Calculated properties

Calculations on Hf2 Pd3 Pt1 [P4mm, No. 99] with r²SCAN yield a product of resistivity and electron mean free path along the least favourable axis of 17.6 ×10⁻¹⁶ Ω m².
Calculations on Ca1 Cl6 Mn1 Tl1 [P-3, No. 147] with r²SCAN+U+rVV10 yield a largest local spin moment inside an integration sphere of 4.37 Bohr magnetons.